Simulation summary

Sr2ZrAu3Sb4 (P-4m2); MACE-MPA-0 (machine-learned potential); cell volume per atom 27 Å3/atom
ScNb2O6 (P21/c); HSE (remark: doubtful: it includes the strain energy of another functional's geometry); formation energy -3.0 eV per atom
VFe5Al4 (P4/mmm); GGA-PBEsol; net spin moment 0.2 μB per atom
Ag2CuInS4 (I-42m), -0.8% (001) biaxial strain; GGA-PBEsol; computed bandgap 0.0 eV
VNiBi (P63/mmc); HSE (remark: not the ground state); net spin moment 1.0 μB per atom
In3B2P5 (R-3m); GGA-PBEsol; mean density of states in a window of roughly ±0.2 eV centred on E_F 0.363 states/eV per atom
CuTlTe2 (P-4m2); BEEF-vdW; bulk modulus B 33 GPa
Cd3SbCl3 (Pm); MS-PBEl; formation energy -0.7 eV per atom
Ga2PAs (Cm); HSE; computed bandgap 2.1 eV [measured: GaP0.5As0.5 (alloy, F-43m): band gap 2.05 eV]
Hf2N2Se (P63/mmc), -1.6% (0001) biaxial strain; mBJ; harmonic average of the effective mass of holes over crystal directions 0.578 mₑ
Ga6AsP5 (C222); evGW@r²SCAN; computed bandgap 2.1 eV
CaB6 (Pm-3m); r²SCAN+D3(BJ); isotropic aggregate V_P 10.65 km/s; transverse acoustic velocity v_T in polycrystalline form 6.134 km/s; Debye temperature Θ_D from the average sound velocity 941.0 K [measured: Debye temperature 1085 K]